Computed values

| crystal | symmetry | system | theory | remark | surface formation energy [J m⁻²] |
|---|---|---|---|---|---|
| Ag48HgS23 | Amm2 | (120) surface | DFT (r2SCAN) | perhaps lowered by a distortion | 0.34 |
| Tm2Pt | Pnma | (010) surface | DFT (r2SCAN) | - | 1.24 |
| ScPt5Ge | P4/mmm | (001) surface | DFT (r2SCAN) | - | 1.61 |
| Rb2Ir2PtGe3 | Cmcm | (010) surface | DFT (r2SCAN) | - | 0.22 |
| HfTiO4 | C2 | (001) surface | DFT (r2SCAN) | - | 1.20 |
| Hf3WC4 | P63/mmc | (20-23) surface | DFT (r2SCAN) | perhaps lowered by a distortion | 3.00 |
| Pt7Sn3 | C2/m | (100) surface | DFT (r2SCAN) | - | 0.96 |
| Mg8Rh5 | Fd-3m | (331) surface | DFT (r2SCAN) | - | 1.27 |
| Mg2ZnS3 | Cmc21 | (010) surface | DFT (r2SCAN) | - | 0.58 |
| AlNbO3 | P-62m | (0001) surface | DFT (r2SCAN) | may be polar | 1.34 |
| SrAl3 | Cmcm | (001) surface | DFT (r2SCAN) | - | 0.93 |
| Ca4HfTi3O12 | P21/c | (110) surface | DFT (r2SCAN) | - | 1.30 |
| YTiGe | P4/nmm | (001) surface | DFT (PBEsol) | - | 0.85 |
| BeAl2SnN4 | I-42m | (112) surface | DFT (r2SCAN) | may be polar | 2.58 |
| Al4W3N8 | P63/mmc | (20-23) surface | DFT (r2SCAN) | - | 2.25 |
| Pb15PdS32 | I4 | (100) surface | DFT (r2SCAN) | - | 0.39 |
| Ni2SnAs | Pbcm | (111) surface, NSP calculation | r2SCAN+rVV10 | - | 1.35 |
| Mg2NiRhAs2 | Pmn21 | (010) surface, NSP calculation | DFT (r2SCAN) | - | 0.97 |
| NiMo2O7 | P-1 | (010) surface | r2SCAN+U+rVV10 | - | 0.64 |
| Na2PtCuAl4Ge2 | P4/nmm | (001) surface | DFT (r2SCAN) | - | 0.25 |
| Y15Ga3TeS11 | P1 | (-231) surface | DFT (r2SCAN) | - | 0.71 |
| Bi2Ge2S5 | Pnma | (100) surface | DFT (r2SCAN) | - | 0.16 |
| Cs12Ag5BiAuTa5Te20Se4 | F222 | (012) surface | DFT (r2SCAN) | perhaps lowered by a distortion | 0.12 |
| Cu2HgO4 | I41/a | (103) surface | r2SCAN+U+rVV10 | - | 1.53 |
| MgMnGa2 | P4/mmm | (102) surface | DFT (r2SCAN) | - | 0.84 |
| Ba2SrIn2O6 | C2/c | (110) surface | DFT (r2SCAN) | - | 0.84 |
| ordered CdTe0.0625S0.9375 | Im-3m | (110) surface | r2SCAN+rVV10 | perhaps lowered by a distortion | 0.71 |
| cubic pyrochlore Sc2Ge2O7 | - | (100) surface | DFT (r2SCAN) | - | 2.12 |
| AgAlCl4 | Cmmm | (001) surface | DFT (r2SCAN) | perhaps lowered by a distortion | 0.11 |
| Hf6C4S3 | P3m1 | (0001) surface | DFT (r2SCAN) | - | 0.05 |
| MoAlSi | C2 | (010) surface | DFT (r2SCAN) | - | 2.16 |
| Nb3Te2Br4 | P-1 | (01-3) surface | r2SCAN+D4 | - | 0.18 |